Calculated properties

Within r2SCAN+rVV10, Rb2Y2HfSe6 in C2/m is found to have a VB1–VB2 splitting of 0.00 eV.
Ca<sub>2</sub>BrClF<sub>2</sub> in P4mm, No. 99 was studied in r2SCAN+rVV10, where its VB1–VB2 splitting equals 0.00 eV.
FrVN<sub>2</sub> in Fd-3m, No. 227 was studied in r²SCAN, where its VB1–VB2 splitting equals 0.00 eV.
Within r²SCAN, ThZrF<sub>8</sub> in P2<sub>1</sub>/c, No. 14 is found to have a VB1–VB2 splitting of 0.00 eV.
low gallium albite (NaGaSi<sub>3</sub>O<sub>8</sub>) was studied in r²SCAN, where its VB1–VB2 splitting equals 0.02 eV.
ZnSn<sub>2</sub>O<sub>2</sub>(PO<sub>4</sub>)<sub>2</sub> in Fdd2, No. 43 was studied in r²SCAN, where its VB1–VB2 splitting equals 0.00 eV.
Within r²SCAN, Cs<sub>3</sub>U<sub>2</sub>O<sub>6</sub>(PO<sub>4</sub>) in C2/c, No. 15 is found to have a VB1–VB2 splitting of 0.00 eV.
BaCa<sub>2</sub>V<sub>2</sub>O<sub>8</sub> in R-3m, No. 166 was studied in r²SCAN, where its VB1–VB2 splitting equals 0.01 eV.
CsRbPbF<sub>6</sub> in P312, No. 149 was studied in r²SCAN, where its VB1–VB2 splitting equals 0.00 eV.
Within r²SCAN, AgUVO<sub>6</sub> in P2<sub>1</sub>/c, No. 14 is found to have a VB1–VB2 splitting of 0.00 eV.
Ba<sub>2</sub>GeTe<sub>3</sub> in C2/c, No. 15 was studied in r2SCAN+rVV10, where its VB1–VB2 splitting equals 0.00 eV.
Al<sub>2</sub>Te<sub>2</sub>BrCl in Cm, No. 8 was studied in r2SCAN+rVV10, where its VB1–VB2 splitting equals 0.04 eV.
Within r2SCAN+rVV10, CHAgO<sub>2</sub> in Pccn, No. 56 is found to have a VB1–VB2 splitting of 0.00 eV.
La<sub>4</sub>Bi<sub>2</sub>S<sub>9</sub> in Pnma, No. 62 was studied in r2SCAN+rVV10, where its VB1–VB2 splitting equals 0.00 eV.
Within r²SCAN, Zn<sub>4</sub>P<sub>6</sub>N<sub>12</sub>S in I-43m, No. 217 is found to have a VB1–VB2 splitting of 0.00 eV.
NaCuTiSe<sub>3</sub> in P2<sub>1</sub>/m, No. 11 was studied in r²SCAN, where its VB1–VB2 splitting equals 0.20 eV.
Ca<sub>3</sub>CdS<sub>4</sub> in P4/mmm, No. 123 was studied in r²SCAN, where its VB1–VB2 splitting equals 0.40 eV.
Within r²SCAN, oldhamite (CaS) is found to have a VB1–VB2 splitting of 0.00 eV.
Within r2SCAN+rVV10, KGe<sub>3</sub>AsP<sub>2</sub> in Pmc2<sub>1</sub>, No. 26 is found to have a VB1–VB2 splitting of 0.00 eV.
SrHgAs<sub>2</sub>O<sub>7</sub> in P-1, No. 2 was studied in r²SCAN, where its VB1–VB2 splitting equals 0.05 eV.
Within r2SCAN+rVV10, K<sub>3</sub>In<sub>2</sub>I<sub>5</sub> in C2/m, No. 12 is found to have a VB1–VB2 splitting of 0.69 eV.
Within r2SCAN+rVV10, C17H10N2O4 in P-1 is found to have a VB1–VB2 splitting of 0.01 eV.
C<sub>24</sub>H<sub>24</sub>N<sub>10</sub>O<sub>2</sub>Pd in P-1, No. 2 was studied in r2SCAN+rVV10, where its VB1–VB2 splitting equals 0.84 eV.
Within r2SCAN+rVV10, Fr<sub>2</sub>LiH<sub>3</sub> in Cmcm, No. 63 is found to have a VB1–VB2 splitting of 0.00 eV.